Computed values

r²SCAN predicts that an I interstitial defect (I$_{i}$) in orthorhombic iridium silicide IrSi in Pnma, no. 62 (most stable site, I takes a site of Si and pushes that atom out, I next to 6 Ir and 3 Si, host Si displaced off the lattice sites, I taken from I2 gas) (remark: not checked against measurements; the lowest interstitial has a host atom off its site, which may take a high barrier to reach; the small cell strains the interstitial, raising its energy) has a solution energy E$_{sol}$ excluding zero-point energy of 5.84 eV and a dissolution energy including zero-point vibrational energy of 5.87 eV.
PBEsol on r2SCAN geometries gives an In interstitial defect (In$_{i}$) in orthorhombic zirconium silicide ZrSi$_2$ in Cmcm, no. 63 (remark: not checked against measurements; it pushes an atom of Si off its site) an In defect formation energy (reference: elemental bulk In) of 3.79 eV.
PBE0-D3(BJ) on r2SCAN+rVV10 geometries predicts that one HF molecule in amorphous Si$_{40}$O$_{70}$ cell representing SiOₓ at x = 1.75 (at one cell's lowest site, centred 2.53 Å from the nearest atom of the undisturbed glass, closest contact H to O 1.64 Å) (remark: not checked against measurements; the glass is a bond-switching model) has an incorporation energy relative to the isolated gas species (negative if bound) of -0.48 eV.
PBEsol on r2SCAN geometries predicts that an extra Rh atom in amorphous SiO2 of ordinary density, built by bond switching (charge +1, Fermi level at mid-gap, mean over cells' lowest sites) (remark: not checked against measurements; the glass is a bond-switching model) has an E$_{sol}$ vs. bulk Rh of 4.76 eV and a solution energy (atomic Rh reference) of -1.91 eV.
r²SCAN predicts that In substituting for B (In$_{B}$) in hexagonal zirconium boride ZrB$_2$ in P6/mmm, no. 191 (rich limits set by the pure elements or spontaneous vacancies, ignoring other compounds) (remark: not checked against measurements; may not be converged with the cell's size) has a defect formation energy of dissolved In, Zr-rich chemical potentials, bulk In reference of 5.02 eV and a defect formation energy of dissolved In, B-rich chemical potentials, bulk In reference of 6.62 eV.
r2SCAN+rVV10 on rescaled r2SCAN geometries predicts that sulfur trapped by the gold vacancy in cubic Au-Al compound AuAl$_2$ in Fm-3m, no. 225 (S next to 8 Al, including the vacancy's formation, S taken from H2S with release of H2, removed Au referred to the pure element) (remark: not checked against measurements) has a solution energy E$_{sol}$ excluding zero-point energy of 1.36 eV and a zero-point-corrected dissolution energy (zero-point term from r²SCAN) of 1.24 eV.
r²SCAN gives an extra Zn atom in amorphous MgSiO3 (charge +1, Fermi level at mid-gap, mean over cells' lowest sites) (remark: not checked against measurements; a learned potential made the glass) an E$_{sol}$ vs. bulk Zn of 0.74 eV and a solution energy (atomic Zn reference) of -0.74 eV.
PBE0-D3(BJ) on r2SCAN+rVV10 geometries gives one N2 molecule in a-Zr$_2$Al$_2$O$_7$ (at one cell's lowest site, centred 1.81 Å from the nearest atom of the undisturbed glass, closest contact N to O 2.40 Å) (remark: not checked against measurements; a learned potential made the glass; bonds of the glass change; for the intact gas, which may also react with the glass) an incorporation energy relative to the isolated gas species (negative if bound) of 1.03 eV.